Q: What does HISS give for P at the N position (PN) in wurtzite AlN (P6₃mc) (total spin moment of 1 μB in the +3 charge state and 0 μB in the +2 charge state) (remark: the same atoms are lower as another defect; such values missed their lab check)?
A: The relaxation energy (charge +3, from the geometry of charge +2) is 0.89 eV, the Huang Rhys factor (charge +3, from the geometry of charge +2) is 15, the effective phonon energy (charge +3, along the +3/+2 configuration coordinate) is 54 meV, the relaxation energy (charge +2, from the geometry of charge +3) is 0.98 eV, the Huang Rhys factor (charge +2, from the geometry of charge +3) is 15 and the effective phonon energy (charge +2, along the +3/+2 configuration coordinate) is 58 meV.

Q: What does r²SCAN give for C at the O position (CO) in ordered Hf₀.₅Zr₀.₅O₂ (Pc) (O position, neighbour shell 1 Hf + 2 Zr averaging 2.11 Å, spin moment 0 μB at q = 0, 1 μB at q = -1, metastable at q = -1) (remark: one charge is never the lowest (negative U); a lower electronic state was found; such values missed their lab check)?
A: The relaxation energy (charge 0, from the geometry of charge -1) is 1.23 eV.

Q: What does HSE06 give for a Si–C defect pair (SiHf–CO) in baddeleyite-type HfO₂ (4-coordinate O site, mean O–Hf bond length 2.20 Å, spin-only moments 0 μB (charge 0) and 1 μB (charge -1)) (remark: it has rearranged away from the named sites; one charge is never the lowest (negative U); a lower electronic state was found; such values missed their lab check)?
A: The relaxation energy (charge 0, from the geometry of charge -1) is 2.07 eV.

Q: What does HSE06 give for N on O's site next to Zn on Ga's site in InGaZnO4 (P2/m) (with its cations ordered, on the O site with 2 Ga + 2 Zn neighbours at a mean 1.99 Å, net spin 2 μB at charge 0 and 1 μB at charge -1, in a metastable form at charge -1) (remark: one charge is never the lowest (negative U); the pair isn't bound at some charges; such values missed their lab check)?
A: The relaxation energy (charge 0, from the geometry of charge -1) is 0.73 eV, the Huang Rhys factor (charge 0, from the geometry of charge -1) is 19, the effective phonon energy (charge 0, along the 0/-1 configuration coordinate) is 30 meV, the relaxation energy (charge -1, from the geometry of charge 0) is 0.85 eV, the Huang Rhys factor (charge -1, from the geometry of charge 0) is 21 and the effective phonon energy (charge -1, along the 0/-1 configuration coordinate) is 34 meV.